First-principles data

Formula	Symmetry	Case	Functional	Remark	Result
rutile TiO2	-	(100) film strained 50% of the way to the lattice of WO2, space group Pnnm, the ideal rutile cell's axes, single domain at 0 K and fixed strain	r2SCAN+rVV10 with PBEsol's Born charges and ε∞	this method missed its lab check; its symmetry isn't settled; undoped rutile TiO2 comes out much too soft	permittivity between fields of ±1 MV/cm (normal to the film) 150; polarization induced by 1 MV/cm (normal to the film) 13.23 μC/cm²; energy density stored at 1 MV/cm (normal to the film) 6.26 J/cm³
amorphous phase of InGaZnO4 (270 K/ps quench)	-	O atom (bonded to 2 Ga and 1 Zn; 3.42 Å from the defect) at interstitial H (charge +1; as a hydroxyl; nearest metals Ga at 2.3 Å, Zn at 2.5 Å, Zn at 2.7 Å, In at 2.8 Å and In at 3.5 Å)	r2SCAN	not checked against measurements; a learned potential made the glass; includes a lasting rearrangement of the glass; without the cell's charged background, about 0.2 eV higher per unit of positive charge; with the core hole its sign may differ	initial-state O 1s binding-energy shift (relative to its element's mean in the defect-free film) 0.47 eV; initial-state O 1s binding-energy shift (relative to the same atom without the defect) 0.06 eV
reaction WO2Cl2(g) + 12 SiHCl3(g) → WSi2(s) + 8 SiCl4(g) + 2 SiCl3OH(g) + 5 H2(g), per WO2Cl2 consumed	-	-	r2SCAN+rVV10//rev-vdW-DF2	this method missed its lab check, putting depositions too far uphill	electronic reaction energy -3.91 eV; reaction free energy with each gas at 1 bar (200 °C) -4.02 eV; reaction free energy with each gas at 1 bar (300 °C) -4.04 eV; reaction free energy with each gas at 1 bar (400 °C) -4.07 eV
Nb5Se4	#87	r2SCAN-relaxed structure	PBEsol + Boltzmann transport with a constant mean free path	not checked against measurements	transverse orbital magnetoresistance Δρ/ρ (averaged over three axes, with field times mean free path at 100 T nm) 3.4 %; transverse orbital magnetoresistance Δρ/ρ (averaged over three axes, with field times mean free path at 1000 T nm) 77 %; longitudinal orbital magnetoresistance Δρ/ρ (averaged over three axes, with field times mean free path at 100 T nm) 1.9 %; longitudinal orbital magnetoresistance Δρ/ρ (averaged over three axes, with field times mean free path at 1000 T nm) 33 %
clean (110) surface of molybdenum	-	C atom (bonded to H and 2 N, and to Mo of the surface) of intact adsorbed imidazole, surface concentration Γ = 0.89 nm⁻²	RPBE ΔSCF on r2SCAN+rVV10 geometries	its lab check passed, but had no case like this	core-level C 1s binding energy (from the Fermi level, calibrated to one measured line) 285.19 eV
cubic Y2O3	-	Si-O pair (Si_Y–O_i), charge -1, on the Y site with 6 O at 2.25 to 2.33 Å, atom: O with 1 Si at 1.63 Å and 3 Y at 2.28 to 2.30 Å, part of the defect	r2SCAN ΔSCF	such values missed their lab check	core-level O 1s binding-energy shift (relative to the perfect crystal) 0.62 eV; initial-state part of the O 1s shift (relative to the perfect crystal) -0.09 eV; final-state (screening) part of the O 1s shift (relative to the perfect crystal) 0.71 eV
V(NMe2)4 adsorbed on α-cristobalite SiO2(101) with 4.9 single silanols per nm²	-	molecular adsorption, coverage 0.61 nm⁻²	ωB97M-V//r2SCAN+rVV10	the same calculation in r2SCAN+rVV10 missed its lab check; at best metastable, as a reacted form is lower in r2SCAN+rVV10	adsorption energy (negative if bound) -0.93 eV
acetic acid adsorbed on fluorinated anatase TiO2(101), with 5.2 terminal F and 5.2 bridging F per nm²	-	molecular adsorption, coverage 0.86 nm⁻²	r2SCAN+rVV10	-	shortest bond from adsorbate O to surface Ti 2.14 Å; shortest hydrogen bond (O-H···F, from the adsorbate's H to the acceptor) 1.67 Å; largest change in C-O bond length on adsorption -0.049 Å; largest change in O-H bond length on adsorption 0.016 Å; largest change in C-C bond length on adsorption -0.015 Å
Sb3 cluster on W(110)	-	unreacted with the surface	RPBE	the same calculation in r2SCAN+rVV10 missed its lab check	energy of the heaped or upright form less the flat-lying form 2.84 eV
hexafluorobutadiene adsorbed on amorphous Si3N4 with 4.3 NH2 and 4.3 NH per nm²	-	coverage 0.86 per nm², reacted: split into C4F5 (on N) and F (on Si), 1 C-F bond opened	rev-vdW-DF2//r2SCAN+rVV10	not checked against measurements; one small patch, and a learned potential made the glass; the surface is metastable, as it has a lower form; other products may be lower	reactive adsorption energy from the gas (negative if exothermic) -2.44 eV
pristine (001) facet of monoclinic-phase HfO2	-	ordered monolayer of the carboxylic acid C13H26O2 (R-COOH → RCOO* + H*, R = dodecyl, H* on a surface anion), 2-molecule cell, 2.53 molecules/nm²	r2SCAN+rVV10 on rev-vdW-DF2 geometries	this kind of calculation missed its lab check; such changes were mostly too negative; includes a rearrangement of the surface	change in work function on coating (the step in the vacuum level, with no band bending) -1.77 eV
gas-phase dissociative electron attachment e⁻ + AuMe(PMe3) → Au(PMe3)⁻ (as loosely held pieces) + CH3	-	-	ωB97M-V//ωB97X-D3(BJ)	not checked against measurements	thermochemical threshold energy at 0 K 2.21 eV